Simulation summary

| Compound | Space group | System | Theory | Remark | Result |
|---|---|---|---|---|---|
| Al$_{10}$As$_{8}$BiP | P$\bar{4}$, tetragonal | - | GGA-PBEsol | - | cell volume per atom 23.4 Å³ per atom |
| AgInMnTe$_{3}$ | P1, triclinic | neutral silver vacancy, 36-atom cell, chemical potentials of the pure elements | r2SCAN+rVV10 | doubtful: it includes the strain energy of another functional's geometry | E$_{f}$ 0.80 eV |
| CuInS$_{2}$SeSr | Cmc2$_{1}$, orthorhombic | - | PET-OMat-S (machine-learned potential) | - | ΔH$_{f}$ -0.94 eV per atom |
| V11Fe | Immm | - | SevenNet-l3i5 (machine-learned potential) | - | cell volume per atom 13.3 Å³ per atom |
| Pb$_{5}$STe$_{4}$ | C2/m, monoclinic | - | HSE | - | cell volume per atom 32.8 Å³ per atom |
| Al$_{2}$LaSc | P4/mmm, tetragonal | (110) surface plane, thickness t = 12.5 Å | GGA-PBEsol | - | density of electronic states g(E) within roughly 0.2 eV on either side of the Fermi level 0.726 states/eV per atom |
| Ga$_{7}$PSb$_{6}$ | P1, triclinic | neutral antimony vacancy (site 1 of 6), 28-atom cell, chemical potentials of the pure elements | HSE | doubtful: it includes the strain energy of another functional's geometry | E$_{f}$ 3.29 eV |
| C54 Al$_{2}$Ru | - | molybdenum replacing ruthenium, 1 out of 8 | r²SCAN | doubtful: the moment doesn't fit the electron count, so bands are partly filled on this k-mesh | total magnetic moment per cell 1.187 μB; maximum spin magnetic moment on a single atom 0.557 μB |
| HfNi$_{2}$Si$_{2}$ | P4/nmm, tetragonal | (100) surface plane, thickness t = 5.5 Å | r²SCAN | - | work function φ 4.64 eV |
| F$_{4}$Fr$_{2}$Zn | I4/mmm, tetragonal | oxygen replacing fluorine (next to 1 Zn), 1 out of 20 | r2SCAN+D3(BJ) | doubtful: it includes the strain energy of another functional's geometry | substitution energy E$_{sub}$ 4.26 eV |
| Zr4RhGe | I422 | (100) surface, 9.8 Å film | GGA-PBEsol | - | E$_{surf}$ 2.17 J m-2 |
| CuPt$_{2}$Ti | I4/mmm, tetragonal | (100) surface plane, thickness t = 7.8 Å | GGA-PBEsol | - | work function φ 4.89 eV |
| CdHg$_{4}$Se$_{3}$Te$_{2}$ | Cm, monoclinic | neutral tellurium-on-selenium antisite (site 2 of 3), 30-atom cell, chemical potentials of the pure elements | GGA-PBEsol | - | E$_{f}$ 0.14 eV |
| InSbSe$_{3}$ | Pnma, orthorhombic | (100) surface plane, thickness t = 10.1 Å | PBEsol+D3(BJ) | - | EA 4.88 eV |
| tetragonal zircon BiVO4 | I41/amd | - | HISS+SOC | - | theoretical VBM–CBM gap 4.05 eV |
| Pb$_{6}$S$_{8}$Se$_{3}$Sn$_{6}$Te | Cm, monoclinic | - | PET-OMAD-S (machine-learned potential) | - | ΔH$_{f}$ -0.48 eV per atom |
| AuGaZr | Pnma, orthorhombic | (001) surface plane, thickness t = 11.8 Å | HISS | doubtful: it includes the strain energy of another functional's geometry | E$_{surf}$ 2.24 J m-2 |
| CuInSn | P4/nmm, tetragonal | neutral copper-on-tin antisite, 24-site supercell | OFR2 | - | density of electronic states g(E) within roughly 0.4 eV on either side of the Fermi level 0.384 states/eV per atom |
| Ta3Fe3Co5Sn | Cm | - | PET-OMat-S (machine-learned potential) | - | polycrystalline shear wave velocity 2.539 km/s; elastic Debye temperature θ$_{D}$ 358.2 K |
| AgCa$_{2}$GaN | P2$_{1}$/m, monoclinic | (010) surface plane, thickness t = 7.2 Å | GGA-PBEsol | - | theoretical VBM–CBM gap 0.00 eV |
| CuIr$_{2}$La$_{2}$ | Immm, orthorhombic | (100) surface plane, thickness t = 8.6 Å | GGA-PBEsol | - | work function φ 3.13 eV |
| As$_{2}$Ba$_{2}$BiPd$_{4}$Sb | Cmcm, orthorhombic | - | PET-OMat-S (machine-learned potential) | - | polycrystalline shear modulus in the Voigt-Reuss-Hill approximation 30.63 GPa; modulus of elasticity (Hill average) 79.50 GPa; largest normal-mode wavenumber at the simulation cell's Brillouin-zone center 192.7 cm⁻¹; E$_{mix}$ (ref. BaPd$_{2}$AsSb and BaPd$_{2}$AsBi, both I4/mmm) 2.717 meV per atom; isotropic Poisson ratio (VRH) 0.298; polycrystalline P-wave velocity 3.613 km/s |
| NbPdV$_{7}$ | Imm2, orthorhombic | - | r²SCAN | - | avg. distance from V to its 8 NNs 2.612 Å |
| In2SSe2 | C2/m | sheet, 2 layers | HSE06+D3(BJ) | - | conduction-band effective mass 0.18 m_0 |